When zirconium nitride (Fm3̄m, No. 225) (under [110] uniaxial compressive stress) is calculated with r2SCAN (remark: past the first instability in r2SCAN), the ΔV/V_0 at a compressive strain of 30% is -13.1 %.
When Ta (Im-3m) (in shear on (123) along [-1-11], other stresses relaxed) is calculated with r2SCAN (remark: past the first instability in r2SCAN), the shear-induced dilatation at 17.5% shear strain is 0.8 %, the shear-induced dilatation at 19.8% shear strain is 1.0 %, the shear-induced dilatation at 21% shear strain is 1.1 %, the shear-induced dilatation at 22.8% shear strain is 1.2 % and the shear-induced dilatation at 24.5% shear strain is 1.4 %.
We ran r2SCAN on an ordered alloy formed by replacing 1 out of every 8 In atoms with Ge in indium phosphide (F4̄3m, No. 216) (electrically neutral F4̄3m cell of In₇GeP₈, shear loading along [112̄] on (111), fully relaxed apart from the imposed shear) and found that its shear-induced dilatation at 1.4% shear strain is 0.0 %, its shear-induced dilatation at 3.5% shear strain is -0.1 %, its shear-induced dilatation at 7% shear strain is -0.2 %, its shear-induced dilatation at 10.5% shear strain is -0.6 %, its shear-induced dilatation at 14% shear strain is -1.1 % and its shear-induced dilatation at 17.5% shear strain is -1.7 %.
We ran r2SCAN on magnesium aluminate (Fd3̄m, No. 227) (spinel-type structure, tensile loading in the [100] direction, remaining stresses relaxed to zero) (remark: past the first instability in r2SCAN) and found that its relative change in volume ΔV/V_0 under 17.5% tensile strain is 7.3 %, its relative change in volume ΔV/V_0 under 20% tensile strain is 8.9 %, its relative change in volume ΔV/V_0 under 22.5% tensile strain is 10.5 %, its relative change in volume ΔV/V_0 under 25% tensile strain is 12.4 % and its relative change in volume ΔV/V_0 under 27.5% tensile strain is 14.2 %.
When titanium dioxide (P4₂/mnm, No. 136) (rutile-type, [010] shear of (001) planes, otherwise stress-free) is calculated with r2SCAN (remark: past the first instability in r2SCAN), the shear-induced dilatation at 3.5% shear strain is 0.0 %, the shear-induced dilatation at 7% shear strain is 0.0 %, the shear-induced dilatation at 10.5% shear strain is -0.1 %, the shear-induced dilatation at 14% shear strain is -0.3 %, the shear-induced dilatation at 17.5% shear strain is -0.6 % and the shear-induced dilatation at 21% shear strain is -1.1 %.
We ran r2SCAN on trinickel silicide (Pm3̄m, No. 221) (L12-ordered, fully relaxed [110] tensile test) and found that its relative change in volume ΔV/V_0 under 1% tensile strain is 0.4 % and its relative change in volume ΔV/V_0 under 2.5% tensile strain is 1.1 %.
We ran r2SCAN on an ordered alloy formed by replacing 1 out of every 16 Si atoms with S in silicon (Fd3̄m, No. 227) (neutral Si₁₅S supercell, space group R3m, uniaxial tension along [111], all other stress components relaxed) (remark: the cell distorts with no load, and only one orientation of that was followed; a metastable form, as the cell has a lower one with no load) and found that its relative change in volume ΔV/V_0 under 1% tensile strain is 0.6 %, its relative change in volume ΔV/V_0 under 2.5% tensile strain is 1.6 %, its relative change in volume ΔV/V_0 under 5% tensile strain is 3.2 %, its relative change in volume ΔV/V_0 under 7.5% tensile strain is 4.8 %, its relative change in volume ΔV/V_0 under 10% tensile strain is 6.6 % and its relative change in volume ΔV/V_0 under 12.5% tensile strain is 8.5 %.